First-principles data

crystal & system & functional & remark & result \\
\hline
amorphous-phase SnO$_2$ & reaction Sn-O + NH3 → Sn-NH2 + H-O of one molecule with one Sn-O bond, at the saddle point for a chosen 2.12 Å Sn–O bond whose attacked Sn is bonded to 6 O and whose leaving O is bonded to 4 Sn at 95°, 100° and 117° to it & r²SCAN+rVV10 & a learned potential made the glass; other bonds change too & partial-Hessian imaginary frequency (remaining host atoms fixed) 55 1/cm; separation between the Sn under attack and the departing O 2.71 Å; Sn···N separation of the attacked centre and the guest molecule's N 2.65 Å; separation between the incoming molecule's N and the transferred H 1.22 Å; O(leaving)–H(transferred) distance 1.18 Å \\
amorphous SiO$_2$ with one OH group per six Si atoms (Si$_{36}$O$_{75}$H$_6$ model) & reaction Si-O + CH3OH → Si-OCH3 + H-O of one molecule with one Si-O bond, at a single Si–O bond (length 1.61 Å) picked for a low-lying product, the Si attacked having 4 O bonded and the O leaving having 2 Si, angled 141° to the bond, TS & r²SCAN+rVV10 & the glass is a bond-switching model & partial-Hessian imaginary frequency (remaining host atoms fixed) 836 1/cm; separation between the Si under attack and the departing O 2.02 Å; Si···O separation of the attacked centre and the guest molecule's O 1.74 Å; separation between the incoming molecule's O and the transferred H 1.17 Å; O(leaving)–H(transferred) distance 1.26 Å \\
amorphous-phase GeSe$_2$ & reaction Ge-Se + HBr → Ge-Br + H-Se of one molecule with one Ge-Se bond, at a single Ge–Se bond (length 2.44 Å) picked for a low-lying product, the Ge attacked having 2 Se bonded and the Se leaving having 2 Ge, angled 94° to the bond, TS & r²SCAN+rVV10 & a learned potential made the glass; leaves out any barrier to the bond's final parting & partial-Hessian imaginary frequency (remaining host atoms fixed) 106 1/cm; separation between the Ge under attack and the departing Se 2.56 Å; Ge···Br separation of the attacked centre and the guest molecule's Br 2.95 Å; separation between the incoming molecule's Br and the transferred H 1.65 Å; Se(leaving)–H(transferred) distance 1.76 Å \\
SiBCN glass (H atomic fraction 8%, model stoichiometry Si$_{28}$B$_{24}$N$_{54}$C$_8$H$_{10}$) & reaction B-N + CH3OH → B-OCH3 + H-N of one molecule with one B-N bond, at one 1.43 Å bond picked as typical, with the attacked B bonded to 2 N and 1 C, and the leaving N to 2 B and 1 Si at angles of 107° and 120° to the bond, at the transition state & r²SCAN+rVV10 & the glass is a bond-switching model; other bonds change too; the highest of 2 saddles; the H passes by way of another atom; the attacked bond doesn't fully break & partial-Hessian imaginary frequency (remaining host atoms fixed) 1614 1/cm; separation between the B under attack and the departing N 1.63 Å; B···O separation of the attacked centre and the guest molecule's O 1.60 Å; separation between the incoming molecule's O and the transferred H 2.18 Å; N(leaving)–H(transferred) distance 1.31 Å \\
amorphous La2Hf2O7 & reaction La-O + NH3 → La-NH2 + H-O of one molecule with one La-O bond, at one 2.55 Å bond picked as typical, with the attacked La bonded to 8 O, and the leaving O to 1 Hf and 3 La at angles of 101°, 111° and 115° to the bond, at the transition state & r²SCAN+rVV10 & a learned potential made the glass; other bonds change too; the attacked bond doesn't fully break; a higher saddle may lie on the way & partial-Hessian imaginary frequency (remaining host atoms fixed) 882 1/cm; separation between the La under attack and the departing O 2.59 Å; La···N separation of the attacked centre and the guest molecule's N 2.87 Å; separation between the incoming molecule's N and the transferred H 1.29 Å; O(leaving)–H(transferred) distance 1.24 Å \\
amorphous-phase In$_2$O$_3$ & reaction In-O + NH3 → In-NH2 + H-O of one molecule with one In-O bond, at one 2.21 Å bond picked for a low transition state, with the attacked In bonded to 5 O, and the leaving O to 4 In at angles of 86°, 94° and 146° to the bond, at the transition state & r²SCAN+rVV10 & a learned potential made the glass; other bonds change too & partial-Hessian imaginary frequency (remaining host atoms fixed) 241 1/cm; separation between the In under attack and the departing O 3.11 Å; In···N separation of the attacked centre and the guest molecule's N 2.19 Å; separation between the incoming molecule's N and the transferred H 1.84 Å; O(leaving)–H(transferred) distance 0.98 Å \\
non-crystalline sp² BN & reaction B-N + H2S → B-SH + H-N of one molecule with one B-N bond, at the top of the reaction barrier for one typical 1.42 Å bond, first shell of the attacked B: 3 N, of the leaving N: 3 B at 102° and 115° to the bond & r²SCAN+rVV10 & the glass is a bond-switching model; the attacked bond doesn't fully break & partial-Hessian imaginary frequency (remaining host atoms fixed) 1362 1/cm; separation between the B under attack and the departing N 1.51 Å; B···S separation of the attacked centre and the guest molecule's S 2.22 Å; separation between the incoming molecule's S and the transferred H 1.63 Å; N(leaving)–H(transferred) distance 1.36 Å \\
amorphous-phase SrTiO$_3$ & reaction Sr-O + H2 → Sr-H + H-O of one molecule with one Sr-O bond, at one 2.47 Å bond picked for a low product, with the attacked Sr bonded to 8 O, and the leaving O to 1 Ti and 2 Sr at angles of 102° and 117° to the bond, at the transition state & r²SCAN+rVV10 & a learned potential made the glass; other bonds change too; reducing the cations instead may be far more favourable; the attacked bond doesn't fully break; a higher saddle may lie on the way & partial-Hessian imaginary frequency (remaining host atoms fixed) 386 1/cm; separation between the Sr under attack and the departing O 2.45 Å; internuclear distance r between the target strontium and the molecule's hydrogen atom that attacks it 2.50 Å; distance of the transferred hydrogen from the incoming molecule's attacking hydrogen 0.95 Å; O(leaving)–H(transferred) distance 1.30 Å \\